First-principles data

compound  system  method  remark  result
AlN  germanium-magnesium pair (Ge(Al)–Mg(Al)), charge +1, spin 1/2, about Cs symmetry, nucleus: N with 4 Al at 1.89 to 1.90 Å, 2.9 Å from the atom with the most spin, mean of 2 alike  r²SCAN on HSE06 geometries  -  ¹⁴N NQCC 0.39 MHz; integrated spin magnetization in the atom's Voronoi volume 0.063 electrons
hexagonal BN  oxygen-vacancy pair (O(N)–V(B)), at the measured lattice, charge -1, spin 1/2, about C2v symmetry, nucleus: N with 3 B at 1.43 to 1.47 Å, 2.47 Å from the atom with the most spin, mean of 2 alike  r²SCAN on HSE06 geometries  -  ¹⁴N NQCC -0.08 MHz; integrated spin magnetization in the atom's Voronoi volume 0.021 electrons
GaN  calcium-fluorine pair (Ca(Ga)–F(i)), charge -1, spin 1/2, about C1 symmetry, nucleus: N with 4 Ga at 1.94 to 1.96 Å, 2.72 Å from the atom with the most spin  PBEsol on HSE06 geometries  the sign means little, as η is near 1  ¹⁴N NQCC -0.26 MHz
β-Si3N4  hafnium-oxygen pair (Hf(Si)–O(i)), charge -1, spin 1/2, about C1 symmetry, nucleus: N with 3 Si at 1.73 to 1.75 Å, 4.84 Å from the atom with the most spin  r²SCAN on HSE06 geometries  this charge is never the stable one  ¹⁴N NQCC -2.29 MHz; integrated spin magnetization in the atom's Voronoi volume 0.024 electrons
baddeleyite-type HfO2  niobium-nitrogen pair (Nb(Hf)–N(i)), charge +1, spin 1/2, about C1 symmetry, nucleus: N with 1 O at 1.33 Å, 1 Nb at 2.09 Å and 2 Hf at 2.21 to 2.46 Å, part of the defect and with the most spin  HSE06  this charge is never the stable one; the sign means little, as η is near 1  ¹⁴N NQCC -4.33 MHz; η_EFG 0.92